Simulation summary

Compound, Symmetry, Case, Method, Remark, Result
monoclinic O2Zr, P21/c, "nearest-neighbor N_O–Si_Zr pair, charge state +3, 3-fold coordinated O site, C1 symmetry", HSE06 at r2SCAN's lattice, -, average distance between the defect N atom and 2 neighboring O atoms 1.410 Å; average distance between the defect Si atom and 3 neighboring O atoms 1.742 Å
GaInO4Zn, P2/m, "nearest-neighbor N_O–V_In pair, C1-symmetry configuration with q = +4, row-wise Ga–Zn order", RPBE at r2SCAN's lattice, the structure may be metastable in r2SCAN, average distance between the defect N atom and 2 neighboring O atoms 1.244 Å